crystal & case & functional & remark & ε(+1/0) − E_VBM of bixbyite In2O3 [eV] \\
\hline
O vacancy near the a-Al2O3/c-In2O3(001) (bixbyite) interface & 5.1 Å from interface 2 in a-Al2O3, coordinated by 3 Al & DFT (r2SCAN) & one site in one model; one charge is only metastable; the same calculation in HSE06 missed its lab check & 2.98 \\